Calculated properties

ωB97X-D3(BJ) predicts that the reaction of Cu(dmap)2 with OH in the gas phase to form Cu(CH₃N(CH₃)CH₂C(CH₃)O)(dmap) + H₂O (dmap: 1-dimethylamino-2-propoxide) has a Hirshfeld charge of Cu in the first product of 0.27 e, a length of the newly formed O–H bond in the second product of 0.96 angstrom, a Mayer bond order (MBO) of the newly formed O–H bond in the second product of 1.00 and a Hirshfeld charge at the O center of the second product of -0.33 e.